Computed values

YAtBr2 [No. 12]
functional: r²SCAN + spin-orbit coupling
valence-band spin-splitting energy: 0.00 meV
valence-band spin-splitting coefficient α: 0.00 eV Å
conduction-band spin splitting Δ_c: 0.00 meV
CB spin-splitting coefficient α: 0.00 eV Å

Rb2TaSCl5 [I4mm]
functional: r²SCAN + spin-orbit coupling
valence-band spin-splitting energy: 0.00 meV
conduction-band spin splitting Δ_c: 0.00 meV